First-principles data

In4NPAs2 [P3m1]
functional: MS-PBEl
calculated band gap E_g: 0.00 eV

Sr2Pt4Ga3Al [P-4m2], +2% uniaxial strain along [001]
functional: r²SCAN
mean atomic volume: 19.6 Å³/atom

HfZr [P-6m2]
functional: GGA-PBEsol
remark: without LO-TO splitting
maximum zone-center phonon frequency (no LO-TO splitting): 135 cm-1

Sc3InAlN5 [R3m], -0.75% biaxial strain in the (10-10) plane
functional: GGA-PBEsol
calculated band gap E_g: 0.79 eV